DFT results

- SnIn2BaBr6 in R3: r²SCAN+rVV10 average Bader volume of Ba 28.8 Å³, average Bader volume of In 32.0 Å³, average Bader volume of Sn 26.2 Å³, average Bader volume of Br 37.9 Å³
- AuHf2ScN in P4/mmm: r2SCAN meta-GGA average Bader volume of Sc 10.5 Å³, average Bader volume of Hf 14.6 Å³, average Bader volume of Au 32.0 Å³, average Bader volume of N 12.1 Å³
- Ni5V3Ti4 in Amm2: r2SCAN meta-GGA average Bader volume of Ti 11.0 Å³, average Bader volume of V 12.8 Å³, average Bader volume of Ni 15.2 Å³
- Sr6Au5P in Immm: r2SCAN meta-GGA average Bader volume of Sr 19.3 Å³, average Bader volume of Au 35.2 Å³, average Bader volume of P 35.6 Å³
- TiTaCo in Fmmm: r2SCAN meta-GGA average Bader volume of Ti 11.1 Å³, average Bader volume of Ta 18.0 Å³, average Bader volume of Co 15.7 Å³
- ZrYbRbF7 in Cmcm: r2SCAN meta-GGA average Bader volume of Rb 27.1 Å³, average Bader volume of Yb 14.2 Å³, average Bader volume of Zr 9.8 Å³, average Bader volume of F 15.9 Å³
- BeGdCsF6 in P2_1/m: r2SCAN meta-GGA average Bader volume of Cs 33.0 Å³, average Bader volume of Gd 13.7 Å³, average Bader volume of Be 1.3 Å³, average Bader volume of F 14.7 Å³
- CuLaAsO in P4/nmm: r2SCAN meta-GGA average Bader volume of La 19.6 Å³, average Bader volume of Cu 13.9 Å³, average Bader volume of As 25.2 Å³, average Bader volume of O 13.3 Å³
- Sc2LaNa3Se6 in C2/m: r²SCAN+rVV10 average Bader volume of Na 9.5 Å³, average Bader volume of La 21.2 Å³, average Bader volume of Sc 11.0 Å³, average Bader volume of Se 37.0 Å³
- Pm2NdNa3S6 in C2/m: r2SCAN meta-GGA average Bader volume of Na 9.6 Å³, average Bader volume of Nd 18.9 Å³, average Bader volume of Pm 18.3 Å³, average Bader volume of S 34.3 Å³
- Tl8SeI3Cl3 in R-3m: r²SCAN+rVV10 average Bader volume of Tl 34.7 Å³, average Bader volume of Se 36.2 Å³, average Bader volume of I 48.9 Å³, average Bader volume of Cl 31.8 Å³
- Ir3NiSr2Si4 in P-4m2: r2SCAN meta-GGA average Bader volume of Sr 16.2 Å³, average Bader volume of Ni 14.4 Å³, average Bader volume of Ir 25.2 Å³, average Bader volume of Si 12.9 Å³
- Li5CrF8 in Cmmm: r²SCAN+U average Bader volume of Li 2.9 Å³, average Bader volume of Cr 7.3 Å³, average Bader volume of F 14.3 Å³
- Ti3O5 in P2/c: r²SCAN+U average Bader volume of Ti 7.8 Å³, average Bader volume of O 12.8 Å³
- AgPt4La2Si3 in P-4m2: r2SCAN meta-GGA average Bader volume of La 20.3 Å³, average Bader volume of Pt 23.3 Å³, average Bader volume of Ag 16.9 Å³, average Bader volume of Si 13.2 Å³
- Bi2Pd7Se2 in C2/m: r2SCAN meta-GGA average Bader volume of Pd 17.5 Å³, average Bader volume of Bi 23.7 Å³, average Bader volume of Se 20.3 Å³
- Mo2VTe6 in C2/m: r²SCAN+rVV10 average Bader volume of V 11.8 Å³, average Bader volume of Mo 15.5 Å³, average Bader volume of Te 32.2 Å³
- Pd4Mg2La3 in C2/m: r2SCAN meta-GGA average Bader volume of La 23.3 Å³, average Bader volume of Mg 8.1 Å³, average Bader volume of Pd 31.6 Å³
- GaAtCl in C2/m: r²SCAN+rVV10 average Bader volume of Ga 18.1 Å³, average Bader volume of At 50.8 Å³, average Bader volume of Cl 34.9 Å³
- Ru2LaAs2 in P4/nmm: r2SCAN meta-GGA average Bader volume of La 20.4 Å³, average Bader volume of Ru 18.3 Å³, average Bader volume of As 17.6 Å³
- C14H16N2S4 in C2/c: r²SCAN+rVV10 average Bader volume of C 9.2 Å³, average Bader volume of H 6.1 Å³, average Bader volume of N 15.6 Å³, average Bader volume of S 26.3 Å³
- SnTaRh2 in I4/mmm: r2SCAN meta-GGA average Bader volume of Rh 17.2 Å³, average Bader volume of Ta 13.6 Å³, average Bader volume of Sn 16.3 Å³
- Cu2TiV3P6O24 in P1: r²SCAN+U average Bader volume of Cu 11.9 Å³, average Bader volume of Ti 6.8 Å³, average Bader volume of V 7.1 Å³, average Bader volume of P 2.8 Å³, average Bader volume of O 15.0 Å³
- CoMnP6 in C2/m: r2SCAN meta-GGA average Bader volume of Mn 10.2 Å³, average Bader volume of Co 10.4 Å³, average Bader volume of P 16.5 Å³
- GaCoMg in Imma: r2SCAN meta-GGA average Bader volume of Mg 5.9 Å³, average Bader volume of Co 18.3 Å³, average Bader volume of Ga 19.7 Å³
- Gd in Cmme: r2SCAN meta-GGA average Bader volume of Gd 34.1 Å³
- Pt4Ho5 in Pnma: r2SCAN meta-GGA average Bader volume of Ho 16.3 Å³, average Bader volume of Pt 30.0 Å³
- VFeNaSe3 in P2_1/m: r2SCAN meta-GGA average Bader volume of Na 9.9 Å³, average Bader volume of Fe 12.5 Å³, average Bader volume of V 10.6 Å³, average Bader volume of Se 30.9 Å³
- NiPd6Cu in P4/mmm: r2SCAN meta-GGA average Bader volume of Ni 11.0 Å³
- Y2MgInN in P4/mmm: r2SCAN meta-GGA average Bader volume of Y 16.4 Å³, average Bader volume of Mg 6.8 Å³, average Bader volume of In 44.5 Å³, average Bader volume of N 18.1 Å³
- Ag5La2Cl12 in P-1: r²SCAN+rVV10 average Bader volume of Ag 18.2 Å³, average Bader volume of La 20.3 Å³, average Bader volume of Cl 27.2 Å³
- PuCaKCl6 in P-31c: r²SCAN+U average Bader volume of K 22.7 Å³, average Bader volume of Ca 13.2 Å³, average Bader volume of Pu 20.6 Å³, average Bader volume of Cl 37.5 Å³